Cr3HfTi2N6 (space group #156), neutral nitrogen monovacancy (site 4 of 6), 48 atoms per supercell by PBEsol → mean density of states in a window of roughly ±0.4 eV centred on EF 0.505 states/eV per atom, spin polarisation near the Fermi level 17.84 %, net spin magnetic moment per cell 24.03 μ_B, largest local spin magnetic moment μ_spin 2.040 μ_B
Nb6WC2N5 (space group P1), neutral N vacancy (site 3 of 5), 28-atom cell by LDA → mean density of states in a window of roughly ±0.4 eV centred on EF 0.304 states/eV per atom
ZrSb (space group #63), neutral hydrogen interstitial defect, 36 atoms per supercell by PBEsol → mean density of states in a window of roughly ±0.4 eV centred on EF 0.568 states/eV per atom
A15 Nb3Pt (space group Pm-3n), Lu substituting for Pt, 1 in 8 by HSE06 → mean density of states in a window of roughly ±0.4 eV centred on EF 0.736 states/eV per atom
Pt6Cu5 (space group #1), manganese-for-copper substitution (site 4 of 5), site fraction 1/15 by r2SCAN+rVV10 → mean density of states in a window of roughly ±0.4 eV centred on EF 0.664 states/eV per atom, spin polarisation near the Fermi level 1.13 %, net spin magnetic moment per cell 4.801 μ_B, largest local spin magnetic moment μ_spin 4.111 μ_B
Ti6C2NO3 (space group #12), neutral carbon monovacancy, 36 atoms per supercell by HSE06 → mean density of states in a window of roughly ±0.4 eV centred on EF 0.341 states/eV per atom
Hf2NbWC4 (space group #2), molybdenum-for-niobium substitution, site fraction 1/4 by AM05 → mean density of states in a window of roughly ±0.4 eV centred on EF 0.298 states/eV per atom
Zr3NbO (space group #221), carbon-for-oxygen substitution, site fraction 1/8 by MGGAC → mean density of states in a window of roughly ±0.4 eV centred on EF 0.627 states/eV per atom
Y10Ga3As3 (space group #189), neutral arsenic monovacancy, 32 atoms per supercell by r²SCAN → mean density of states in a window of roughly ±0.4 eV centred on EF 0.680 states/eV per atom
TaMo3 (space group #123) by PBEsol → mean density of states in a window of roughly ±0.4 eV centred on EF 0.538 states/eV per atom
Au3Ag2 (space group #139), neutral silver self-interstitial, 25 atoms per supercell by LDA → mean density of states in a window of roughly ±0.4 eV centred on EF 0.255 states/eV per atom
Cu4TeSe5 (space group #59), neutral tellurium monovacancy, 40 atoms per supercell by PBEsol → mean density of states in a window of roughly ±0.4 eV centred on EF 0.516 states/eV per atom
HfRhGe (space group #157), zinc-for-germanium substitution (next to 3 Hf and 6 Rh), site fraction 1/9 by PBEsol → mean density of states in a window of roughly ±0.4 eV centred on EF 0.576 states/eV per atom
Ga3Bi2SbSe6Te3 (space group #157) by rev-vdW-DF2 → mean density of states in a window of roughly ±0.4 eV centred on EF 0.160 states/eV per atom
VO2(R) by LDA → mean density of states in a window of roughly ±0.4 eV centred on EF 0.582 states/eV per atom, spin polarisation near the Fermi level 67.96 %, largest local spin magnetic moment μ_spin 1.091 μ_B
NbCu2 (space group P63/mmc), neutral Cu-on-Nb antisite, 36-atom cell by LDA → mean density of states in a window of roughly ±0.4 eV centred on EF 1.019 states/eV per atom
ZrCuSi2 (space group #129) by PBEsol → mean density of states in a window of roughly ±0.4 eV centred on EF 0.372 states/eV per atom
CrAl (space group #74), neutral chromium monovacancy, 36 atoms per supercell by r²SCAN (remark: doubtful) → mean density of states in a window of roughly ±0.4 eV centred on EF 0.544 states/eV per atom, spin polarisation near the Fermi level -2.83 %, net spin magnetic moment per cell 2.84 μ_B, largest local spin magnetic moment μ_spin 2.445 μ_B
SrCuGe (space group #129), gold-for-copper substitution, site fraction 1/8 by HSE06 → mean density of states in a window of roughly ±0.4 eV centred on EF 0.405 states/eV per atom
Mo3VS5Se3 (space group #156) by LDA → mean density of states in a window of roughly ±0.4 eV centred on EF 0.182 states/eV per atom, spin polarisation near the Fermi level -9.75 %, largest local spin magnetic moment μ_spin 0.734 μ_B
PtNi3GeSi3 (space group #146), cobalt-for-platinum substitution, site fraction 1/4 by LDA → mean density of states in a window of roughly ±0.4 eV centred on EF 0.392 states/eV per atom
NbCr4Ga (space group #216), tin-for-gallium substitution, site fraction 1/4 by HSE06 → mean density of states in a window of roughly ±0.4 eV centred on EF 0.360 states/eV per atom
ScTaGa (space group #129), tin-for-gallium substitution, site fraction 1/8 by HSE06 → mean density of states in a window of roughly ±0.4 eV centred on EF 0.386 states/eV per atom
Ca6As3O2 (space group #139), neutral calcium self-interstitial, 33 atoms per supercell by MS-B86bl → mean density of states in a window of roughly ±0.4 eV centred on EF 0.370 states/eV per atom